DFT results

Q: What does r²SCAN give for the (221) surface of Nb6AlSb in Pm-3?
A: The work function is 3.83 eV.

Q: What does r²SCAN give for a (101̄0)-oriented Zr₆FeGa₂ surface in P6̄2m, No. 189?
A: The work function is 3.74 eV.

Task: estimate the r2SCAN+rVV10 result for a (101)-oriented Sc₃Se₂S₂ surface in C2/m, No. 12.
Answer: work function 3.76 eV

Task: estimate the r²SCAN result for the (30-31) surface of D019 MoRh3 in P63/mmc.
Answer: work function 4.87 eV